θ-Al2O3 (C2/m), vacancy of Al next to a vacancy of O, charge -2, spin 1/2, on the Al site with 4 O at a mean 1.77 Å and the O site with 3 Al at a mean 1.83 Å, about Cs symmetry / PBEsol on HSE06 geometries / total spin population on the Al atoms: 0.63 electrons / total spin population on the O atoms: 0.37 electrons